DFT results

MACE-MPA-0 (machine-learned potential) predicts that VTiO4 (I-4m2, no. 119) (under biaxial strain of -2% in the (110) plane) has a cell volume per atom of 11.4 Å^3/atom.